When MnFeAl2(100) (I4/mmm) is calculated with r2SCAN meta-GGA, the surface energy γ is 1.85 J/m2.
When the (0001) surface of Mg6Ni13Rh3Si7 (R3m) (no spin) is calculated with r2SCAN meta-GGA, the surface energy γ is 1.74 J/m2.
We ran r2SCAN meta-GGA on Co3Ni2BeGe3(10-12) (P63/mcm) and found that its surface energy γ is 1.38 J/m2.
When MgAl6O10(001) (Cm) is calculated with r2SCAN meta-GGA, the surface energy γ is 1.45 J/m2.
We ran r2SCAN+rVV10 on the (0001) surface of Sb(N3)3 (R-3) and found that its surface energy γ is 0.12 J/m2.
We ran r2SCAN+rVV10 on NiSi3(010) (P21/m) (nonmagnetic calculation) and found that its surface energy γ is 1.30 J/m2.
When the (10-11) surface of B8O (R3m) is calculated with r2SCAN meta-GGA (remark: may be polar), the surface energy γ is 3.06 J/m2.
We ran r2SCAN+rVV10 on Ge5NbOF15(11-1) (P1) (remark: perhaps lowered by a distortion) and found that its surface energy γ is 0.35 J/m2.
We ran r2SCAN meta-GGA on the (10-1) surface of K3PtO4 (C2/m) (remark: perhaps lowered by a distortion) and found that its surface energy γ is 0.24 J/m2.
When Sr2ScAlO5(411) (Ima2) is calculated with r2SCAN meta-GGA (remark: may be polar), the surface energy γ is 1.47 J/m2.
We ran DFT (PBEsol) on the (210) surface of Li4Ta3W4Re3N16 (Amm2) and found that its surface energy γ is 2.33 J/m2.
When Ba3Ir4Ge16(112) (I4/mmm) is calculated with r2SCAN+rVV10, the surface energy γ is 1.03 J/m2.